DFT results

In3GaP4 (P-43m), Mg-for-Ga substitution, in the growth regime where the defect forms most readily; r2SCAN with HSE06 band edges; ΔEf(q = 0) with the Fermi energy at the VBM: 1.01 eV; ΔEf(q = -1) with the Fermi energy at the VBM: 1.06 eV
SrSc2F8 (C2/m), Hf on Sc's site; r2SCAN with HSE06 band edges (remark: further charges may be stable; Its formation energy is below zero at every Fermi level, so either the crystal takes up this defect in bulk, or a competing phase that would limit it isn't listed); photoluminescence linewidth at room temperature for recombination of a valence-band hole with the defect in charge state 0: 0.75 eV
(110) half-Heusler LiCdAs surface (F-43m), LiCdAs-terminated, with LiCdAs beneath; DFT (r2SCAN); Li surface-atom displacement along the outward normal, referenced to the slab center: 0.04 Å; Cd surface-atom displacement along the outward normal, referenced to the slab center: -0.42 Å; As surface-atom displacement along the outward normal, referenced to the slab center: 0.14 Å
Ag2GaAlSe4 (I-4), Ni on Ga's site; r2SCAN+rVV10 with HSE06 band edges; E(0/-1) - E_VBM: 0.82 eV; E_CBM - E(0/-1): 1.06 eV
Ca4Ti3O10 (Pbca); DFT (r2SCAN); heat of formation: -3.42 eV/atom; vs measured: formation enthalpy -5664.7 kJ/mol (298 K)
BaY2Si2O7F2 (P-1), (010) surface, ending in F over O; DFT (r2SCAN); occupied surface-state level above the bulk VBM: 0.45 eV; empty surface state depth below EC: 0.22 eV; scalar surface stress ½ Tr f (positive if tensile): 1.0 N/m
arsenopyrite-type RuSbTe, I-for-Te substitution, in the growth regime where the defect forms most readily; r2SCAN with HSE06 band edges; formation energy with the Fermi level at midgap: 1.50 eV
rocksalt tantalum monocarbide, Ag at infinite dilution; DFT (r2SCAN) (remark: it replaces Ta); solution enthalpy at the solid solubility limit: 4.13 eV; solute-induced volume change: 3.7 Å³ per solute atom
(301) TlSe-type thallium monosulfide surface, S-terminated, with 2 Tl beneath, from the bulk band edges; r2SCAN+rVV10; ionization potential (IP): 4.82 eV
(10-11) hexagonal delafossite copper scandium oxide surface, terminated by a half-occupied layer of Sc, with O beneath; DFT (r2SCAN); empty surface state depth below EC: 0.79 eV; scalar surface stress ½ Tr f (positive if tensile): 0.0 N/m
half-Heusler ScNiBi (F-43m), Sn on Bi's site; hybrid DFT (HSE06); E(0/-1) - E_VBM: 0.01 eV; E_CBM - E(0/-1): 0.25 eV
(001) GdRhIn2 surface (Cmcm), In-terminated, with GdRh beneath; DFT (r2SCAN); In surface-atom displacement along the outward normal, referenced to the slab center: -0.05 Å